Calculations on D03 Fe$_{3}$Ge with CHGNet 0.3.0 (machine-learned potential) yield a lowest ω$_{opt}$(Γ) (< 0 if imaginary) of 71.10 1/cm.
With GAM, we obtain for trigonal CaInO$_{6}$I in P312 a compression modulus of 87 GPa.